First-principles data

We ran r2SCAN+U on orthorhombic NiCr<sub>2</sub>O<sub>4</sub> [No. 46] and found that its 44 component of the elastic stiffness tensor in Voigt notation is 84.8 GPa, its 55 component of the elastic stiffness tensor in Voigt notation is 49.3 GPa and its 66 component of the elastic stiffness tensor in Voigt notation is 59.3 GPa.
When hexagonal Hf<sub>2</sub>Be<sub>17</sub> [No. 194] is calculated with DFT-r2SCAN, the bare conduction-electron plasma energy E<sub>p</sub> is 4.21 eV, the lowest of the three principal unscreened plasma energies is 3.94 eV, the lowest plasmon frequency is 18.89 eV, the opaque-surface solar absorptance α<sub>sol</sub> is 44 %, the luminous transmittance of a 10 nm thick film is 24 % and the hyperbolic bandwidth is 0.00 eV.
When trigonal CaYZn<sub>2</sub>Al<sub>2</sub> [No. 164] is calculated with DFT-r2SCAN, the g(E<sub>F</sub>) is 0.40 per eV per atom.
We ran r2SCAN+U on triclinic SrMgFe(PO<sub>4</sub>)<sub>2</sub> [No. 2] and found that its B/G ratio is 2.14, its longitudinal wave velocity is 6.13 km/s, its transverse wave speed c<sub>T</sub> is 3.29 km/s, its average acoustic velocity is 3.67 km/s, its Debye temperature is 479 K and its minimal lattice thermal conductivity (k<sub>min</sub>) is 1.4 W/(m K).
When orthorhombic BaSrSnSe<sub>4</sub> [No. 40] is calculated with r2SCAN+rVV10 shifted to the HSE06 gap, the refractive index n<sub>a</sub> at 589 nm is 2.55, the index of refraction along b at a wavelength of 589 nm is 2.50 and the c-axis refractive index at 589 nm is 2.60.
When tetragonal Pt<sub>2</sub>TiAl [No. 139] is calculated with DFT-r2SCAN, the bulk resistivity times mean free path along the axis where the product is largest is 28.9 ×10⁻¹⁶ Ω m².
When orthorhombic Ba<sub>2</sub>NiZrS<sub>5</sub> [No. 36] is calculated with DFT-HSE06, the theoretical E<sub>g</sub> is 1.23 eV.
We ran r2SCAN+rVV10 on rhombohedral CaMg<sub>2</sub>Cl<sub>6</sub>·12H<sub>2</sub>O [No. 148] and found that its rigidity modulus is 3.6 GPa, its elastic modulus (E) is 10.0 GPa, its Poisson's ratio ν is 0.40, its ρ is 1.74 g/cm3, its bulk modulus −V(∂P/∂V) is 14.4 GPa and its universal anisotropy index A^U is 4.2. Experimentally, it has a density of 1.667 g/cm³ (tachyhydrite, specific gravity).
We ran r2SCAN+rVV10 on orthorhombic MgInSb [No. 62] and found that its electron effective mass along the c axis is 0.15 m₀, its electron effective mass along [100] is 0.23 m₀ and its b-axis electron effective mass is 0.32 m₀.
We ran DFT-r2SCAN on orthorhombic Sr<sub>2</sub>IrPtSn<sub>4</sub> [No. 38] and found that its free-carrier plasma frequency is 4.17 eV, its rms Fermi velocity ⟨v_F²⟩^(1/2) is 6.76 ×10⁵ m/s, its product of resistivity and mean free path is 19.9 ×10⁻¹⁶ Ω m², its lowest free-carrier plasma energy is 3.67 eV, its ħω_p (max) is 4.46 eV and its ρλ product along the best axis is 17.7 ×10⁻¹⁶ Ω m².
When orthorhombic CuGeON [No. 26] is calculated with DFT-r2SCAN, the 11 component of the elastic stiffness tensor in Voigt notation is 247 GPa, the 12 component of the elastic stiffness tensor in Voigt notation is 56.2 GPa, the 13 component of the elastic stiffness tensor in Voigt notation is 17.9 GPa, the 22 component of the elastic stiffness tensor in Voigt notation is 154 GPa, the 23 component of the elastic stiffness tensor in Voigt notation is 57.8 GPa and the 33 component of the elastic stiffness tensor in Voigt notation is 95.9 GPa.
We ran DFT-r2SCAN on CaRuGa2 [Pnma] and found that its imaginary part of the interband dielectric function at 3 eV is 15 and its imaginary part of the interband dielectric function at 5 eV is 7.2.